Computed values

Task: estimate the PET-MAD-S 1.6 (machine-learned potential) result for Br3 Cl1 K4 [#221].
Answer: alloy formation enthalpy from the Fm-3m parent compounds KCl and KBr 8.304 meV atom⁻¹

Task: estimate the revPBE+D3(BJ) result for K2BrCl [P4/mmm] (remark: doubtful: it includes the strain energy of another functional's geometry).
Answer: alloy formation enthalpy from the Fm-3m parent compounds KCl and KBr 9.939 meV atom⁻¹